Simulation summary

monoclinic As3Ga5Sb2 (010) (space group No. 8), 4.2 Å film / GGA-PBE / CBM depth below vacuum 3.81 eV
KLaC2O6 (space group Cm), (010) surface, 5.2 Å film / PBE+D4 / CBM depth below vacuum 2.06 eV
wurtzite zinc monoxide (10-10), 8.4 Å film / DFT-LDA / CBM depth below vacuum 4.93 eV; vs experimental value: electron affinity = 4.6 eV (single crystal, (10-10) face, sputtered and annealed, extrapolated to time zero after annealing, ARUPS)
In2Al2N3P (space group Cm), (010) surface, 5.3 Å film / HSE / CBM depth below vacuum 4.10 eV
monoclinic zirconium disulphide (001) (space group No. 14), 12.4 Å film / AM05 / CBM depth below vacuum 4.20 eV
CsCl-type CsH (space group Pm-3m), (110) surface, 10.9 Å film / PBE+D3(BJ) / CBM depth below vacuum 0.58 eV
rhombohedral GaInPSb (11-20) (space group No. 160), 4.2 Å film / PBE+D3 / CBM depth below vacuum 3.76 eV
cubic indium monoarsenide (001) (space group No. 205), 7.5 Å film / GGA-PBE (remark: doubtful: the cells may differ in a second way, such as a distortion that only some of them made, so their differences needn't come from the stated change) / CBM depth below vacuum 4.07 eV; vs experimental value: InAs (phase not stated): electron affinity = 4.9 eV (vacuum-cleaved surface)
trigonal lithium aluminum disulfide (11-20) (space group No. 156), 7.5 Å film / GGA-PBEsol / CBM depth below vacuum 3.50 eV
HfTiO4 (space group I-4m2), (100) surface, 5.8 Å film / HSEsol / CBM depth below vacuum 3.54 eV
monoclinic HfS2Se2Sn (space group No. 6), atomically thin sheet, 2 layers / HSE (remark: doubtful) / CBM depth below vacuum 6.11 eV
BiInSe3, Ga substituting for In in a sheet, under -0.8% of biaxial strain in its plane, 1 in 7 / HSE06+D3(BJ)-ATM (remark: doubtful) / CBM depth below vacuum 4.76 eV
WMoTe4 (space group Cm), sheet, 1 layer / DFT-LDA / CBM depth below vacuum 4.05 eV
alpha-diarsenic tritelluride, atomically thin sheet, 2 layers / optB86b-vdW / CBM depth below vacuum 4.35 eV
orthorhombic GeSe2Sn (space group No. 26), atomically thin sheet, 3 layers / rVV10 (remark: doubtful) / CBM depth below vacuum 4.47 eV
rhombohedral AsIn5P2Sb2 (11-20) (space group No. 160), 6.5 Å film / WC / CBM depth below vacuum 4.39 eV
orthorhombic As3Ga5P2 (100) (space group No. 44), 3.9 Å film / HSE06@PBE / CBM depth below vacuum 3.40 eV
w-BN (space group P63mc), (10-10) surface, 13.3 Å film / RPBE / CBM depth below vacuum 2.48 eV; vs experimental value: BN (cubic, F-43m): electron affinity = -0.3 eV
disilver oxide, film with its surfaces parallel to the (111) planes, about 8 Å thick, with Se for the outermost O / SCAN / CBM depth below vacuum 4.19 eV
rhombohedral HgMg2Te5Zn2 (11-20) (space group No. 160), 6.8 Å film / GGA-PBE / CBM depth below vacuum 3.76 eV
6R-plumbous iodide, atomically thin sheet, 3 layers / DFT-LDA / CBM depth below vacuum 3.99 eV
α-cristobalite germanium(IV) oxide (001), 7.3 Å film / LAK / CBM depth below vacuum 5.86 eV
HfSiO4 (space group Cmmm), (010) surface, 13.0 Å film / PBE0@PBE / CBM depth below vacuum 4.78 eV
Ruddlesden-Popper Ba2PbO4 (space group I4/mmm), (001) surface, 6.7 Å film / GGA-PBE / CBM depth below vacuum 2.30 eV